Simulation summary

* K3Mn2P2F (P4/nmm): r2SCAN calculated smallest direct gap 0.68 eV
* PbFe2F6 (Fddd): PBE+U E_form -2.6 eV atom⁻¹